Computed values

With DFT (r2SCAN), we obtain for an O atom (bonded to 2 In and 1 Ga; 2.77 Å from the defect) at an O vacancy holding one H (charge +1; as H on metal; the missing O was bonded to 3 In; nearest metals In at 2.0 Å, In at 2.1 Å, In at 2.3 Å, Zn at 3.1 Å and In at 3.1 Å) in non-crystalline InGaZnO₄ (remark: not checked against measurements; a learned potential made the glass; without the cell's charged background, about 0.2 eV higher per unit of positive charge; with the core hole its sign may differ) an O 1s XPS binding energy shift (initial-state approximation) referenced to the mean of all O sites in the defect-free film of -0.22 eV and an initial-state O 1s core-level shift (CLS) from the same atom's binding energy in the pristine structure of -0.03 eV.